First-principles data

Formula, Space group, Case, expt., Functional, Remark, Result
Ti2TaB6, P6/mmm, -, -, PBEsol, -, D(E) averaged from about 0.4 eV below to about 0.4 eV above E_F 0.218 states/eV per atom
CaScCu2Ge2, P-3m1, "(11-20) surface, 8.4 Å film", -, HSE03, -, electron work function 3.97 eV
Al₄Ge₂La₃, C2/m, -, -, r²SCAN, doubtful: it includes the strain energy of another functional's geometry, formation energy -0.71 eV per atom
BCrMgY₂, P4/mmm, -, -, HSE06, -, calculated E_g 0.00 eV
AgAl₈CuRh₂, P1̄, -, -, HSE12s, doubtful, D(E) averaged from about 0.4 eV below to about 0.4 eV above E_F 0.212 states/eV per atom
TiTa5W6, C2/m, "neutral O interstitial, 24-atom cell", -, PBEsol+U, -, D(E) averaged from about 0.4 eV below to about 0.4 eV above E_F 0.668 states/eV per atom
Fe5CoNi4, P4/mmm, "(110) surface, 7.0 Å film", -, r2SCAN+rVV10, -, calculated E_g 0.00 eV
CuGaZr, P6̄m2, "Sc_Zr defect (site 1 of 2), 1 out of 12", -, r2SCAN+SOC, -, D(E) averaged from about 0.4 eV below to about 0.4 eV above E_F 0.416 states/eV per atom
Br₂Ca₃EuP₂, Pm, -, -, PBEsol, -, calculated E_g 0.00 eV
BiCa₄ITe₂, I4/mmm, "(100) facet, 12.7 Å thin film", -, r²SCAN, -, calculated E_g 1.56 eV
Pb4S3Te, Pm, "neutral Pb vacancy (site 1 of 4), 32-atom cell, from the pure elements", -, rVV10, -, E_f 2.42 eV
rubidium perrhenate, I4₁/a, "Mo_Re defect, 1 out of 8", -, PBEsol, -, total spin moment m_s of the cell 1 μB; largest single-site spin moment (m_max) 0.198 μB
AsBaNa₃Sb₂Sr₂, Amm2, -, -, PET-MAD-S 1.6 (machine-learned potential), -, formation energy -1.06 eV per atom
F₂OSn₂, C2/m, -, -, HSE06, -, calculated widest gap in the density of states around E_F 3.150 eV; calculated electronic gap between occupied and empty levels 3.150 eV
AgLa₂Si, P2₁/m, "(010) facet, 8.8 Å thin film", -, LDA, -, calculated E_g 0.00 eV
BeOSe, P2₁3, -, -, PBEsol, -, calculated E_g 1.27 eV
Rh5Sn7, I4mm, "neutral Rh vacancy (10-fold site), 36-atom cell", -, HISS, -, D(E) averaged from about 0.4 eV below to about 0.4 eV above E_F 0.291 states/eV per atom
PdAgO2, C2/m, -, -, r²SCAN, -, calculated smallest direct gap 0.748 eV
LuAg4, I4/m, "(101) surface, 10.5 Å film", -, vdW-DF, doubtful, D(E) averaged from about 0.2 eV below to about 0.2 eV above E_F 0.467 states/eV per atom
O₆PbSc₂Zr, R3, "neutral Pbᵢ defect, 30-site supercell, all Δμ = 0 relative to the elemental phases", -, vdW-DF, doubtful: it includes the strain energy of another functional's geometry, E_f 7.78 eV
BiLaNi, F4̄3m, "(110) facet, 7.0 Å thin film", -, BLYP, -, E_surf 0.64 J/m²
RuIrO4, I41md, "(110) surface, 6.7 Å film", -, PBEsol, -, D(E) averaged from about 0.2 eV below to about 0.2 eV above E_F 0.768 states/eV per atom
rutile nickel(II) fluoride, P4₂/mnm, -, "ordered moment 2 μB (rutile, for Ni)", r2SCAN+rVV10, -, largest single-site spin moment (m_max) 1.738 μB
Cd₄S₄TeZn, Imm2, "(100) facet, 8.3 Å thin film", -, r²SCAN, -, electron affinity (EA) 4.02 eV
NbPdZn2, P4/mmm, -, -, PBEsol, without LO-TO splitting, highest Γ-point phonon frequency 231 1/cm
AlCu₂GaPd₂Zr₂, P4̄m2, "neutral Ga_Al defect, 32 atoms per supercell", -, r²SCAN, -, D(E) averaged from about 0.4 eV below to about 0.4 eV above E_F 0.386 states/eV per atom
Fe₂LaSi, R3̄m, "(112̄0) facet, 6.1 Å thin film", -, r²SCAN, -, D(E) averaged from about 0.2 eV below to about 0.2 eV above E_F 0.873 states/eV per atom; spin polarization around the Fermi energy -32.55 %; largest single-site spin moment (m_max) 2.704 μB
Ge₂Nb₂PdPt, Pmc2₁, -, -, r²SCAN, -, mean separation ⟨d⟩ between palladium and its 4 closest neighbors 2.481 Å
AgBa₃Sr₃Zn₂, P31m, "Hg_Zn defect, 1 out of 6", -, r²SCAN, -, D(E) averaged from about 0.4 eV below to about 0.4 eV above E_F 1.165 states/eV per atom
germanium diselenide, I4̄2d, "Mn_Ge defect, 1 out of 16", -, PBEsol, -, total spin moment m_s of the cell 3 μB; largest single-site spin moment (m_max) 2.783 μB
thallium gallium diselenide, I4/mcm, "(100) facet, 4.0 Å thin film", -, r²SCAN, -, electron affinity (EA) 4.67 eV
LaB2, P6/mmm, -, -, PBEsol, -, bulk modulus B_0 132 GPa